First-principles data

CeIn3Cl6 (P21/c) by r²SCAN+U => spontaneous magnetization 0.036 T
ZrSbSe (Immm) by r2SCAN meta-GGA => colour parameter L* 73, CIELAB a* 2, CIE b* 1, C*ab 2